{"formula": "SrLi2GeS2Se2", "sg": "C2", "xc": "DFT-HSE06", "computed electronic band gap [eV]": 2.66}
{"formula": "MgZn5S3Se3", "sg": "P3m1", "xc": "r2SCANh", "computed electronic band gap [eV]": 2.69}
{"formula": "TiPtAl2", "sg": "P4/mmm", "case": "with the lattice vectors of TiNiAl2", "xc": "HSEsol", "computed electronic band gap [eV]": 0.00}
{"formula": "Ca2Pb3O8", "sg": "C2/m", "xc": "DFT (LDA)", "computed electronic band gap [eV]": 1.18}
{"formula": "Al3Ga", "sg": "Pm-3m", "xc": "DFT-HSE06", "computed electronic band gap [eV]": 0.00}
{"formula": "PbGe3", "sg": "R-3m", "xc": "HSEsol", "computed electronic band gap [eV]": 0.00}
{"formula": "Ti2Si3C5", "sg": "P3m1", "xc": "DD-r2SCANH", "computed electronic band gap [eV]": 1.96}
{"formula": "Al5P2Sb3", "sg": "R3m", "case": "with the lattice vectors of Ga5P2Sb3", "xc": "DFT-PBEsol", "computed electronic band gap [eV]": 0.35}
{"formula": "Sc3InO", "sg": "Pm-3m", "xc": "LAK", "computed electronic band gap [eV]": 0.00}
{"formula": "Sn2TeS2", "sg": "C2/m", "xc": "rVV10", "computed electronic band gap [eV]": 0.00}
{"formula": "SrCd2O3", "sg": "P-3m1", "xc": "DD-r2SCANH", "computed electronic band gap [eV]": 2.70}
{"formula": "Ga2Al2Te5Se", "sg": "P1", "xc": "DFT (LDA)", "computed electronic band gap [eV]": 0.83}